The reaction MoCl5 → MoCl4* + Cl* at a full inhibitor layer of phenol (bound by phenol → C6H5O* + ½ H2; 2.7 per nm²), less one molecule per cell, on clean (110) surface of tungsten (1.48 nm² slab cell, gas phase at 10 Pa) was studied in transition-state theory on rev-vdW-DF2//r2SCAN+rVV10 (remark: not checked against measurements; with estimated vibrations), where its log10(net TOF / s⁻¹) at 250 °C, without competing reactions equals 4.1, its log10(net TOF / s⁻¹) at 400 °C, without competing reactions equals 4.1 and its log10(net TOF / s⁻¹) at 550 °C, without competing reactions equals 4.0.